| formula | space group | system | method | remark | result |
|---|---|---|---|---|---|
| monoclinic hafnium oxide | - | Cu–Sc complex (Cu_{i}–Sc_{Hf}), total spin moment of 0 μB in the +2 charge state and 1 μB in the +1 charge state | HSE06 hybrid DFT | - | configuration coordinate displacement ΔQ for the +2/+1 transition 1.94 amu^½ Å; peak atomic displacement for the +2/+1 charge-state pair 0.11 Å |
| cubic carbon | No. 227 | Mg on a lattice site, total spin moment of 2 μB in the 0 charge state and 1 μB in the -1 charge state | HISS | - | configuration coordinate displacement ΔQ for the 0/-1 transition 0.48 amu^½ Å; peak atomic displacement for the 0/-1 charge-state pair 0.08 Å |
| quartz (silica) | No. 154 | Sn–Ge complex (Sn_{Si}–Ge_{Si}), total spin moment of 0 μB in the 0 charge state and 1 μB in the -1 charge state | HISS | the same atoms are lower as another defect | configuration coordinate displacement ΔQ for the 0/-1 transition 5.96 amu^½ Å; peak atomic displacement for the 0/-1 charge-state pair 0.67 Å |
| wurtzite AlN | P63mc | P on Al's site, net spin 1 μB at charge +1 and 0 μB at charge 0, in a metastable form at charge +1 | HSE06 hybrid DFT | one charge is never the lowest (negative U) | configuration coordinate displacement ΔQ for the +1/0 transition 2.60 amu^½ Å; peak atomic displacement for the +1/0 charge-state pair 0.52 Å |
| beta-silicon nitride | - | H–vacancy complex (H_{i}–V_{N}), N site type: 3 × Si at mean 1.74 Å, spin polarization 1 μB at q = -1 and 0 μB at q = -2, metastable minimum used for q = -2 | HSE06 hybrid DFT | one charge is never the lowest (negative U) | configuration coordinate displacement ΔQ for the -1/-2 transition 1.69 amu^½ Å; peak atomic displacement for the -1/-2 charge-state pair 0.17 Å |
| monoclinic zirconia | - | Zr-site Ga, μ_tot(q = +1) = 2 μB, μ_tot(q = 0) = 1 μB, q = 0 in a metastable atomic configuration | HSE06 hybrid DFT | the same atoms are lower as another defect | configuration coordinate displacement ΔQ for the +1/0 transition 3.80 amu^½ Å; peak atomic displacement for the +1/0 charge-state pair 0.37 Å |
| diamond cubic Si | Fd-3m | Ge on Si's site next to S on Si's site, net spin 0 μB at charge +2 and 1 μB at charge +1 | r2SCAN meta-GGA | - | configuration coordinate displacement ΔQ for the +2/+1 transition 1.64 amu^½ Å; peak atomic displacement for the +2/+1 charge-state pair 0.13 Å |
| Si2N2O | Cmc21 | Sc on Si's site, net spin 1 μB at charge 0 and 0 μB at charge -1 | r2SCAN meta-GGA | - | configuration coordinate displacement ΔQ for the 0/-1 transition 1.25 amu^½ Å; peak atomic displacement for the 0/-1 charge-state pair 0.10 Å |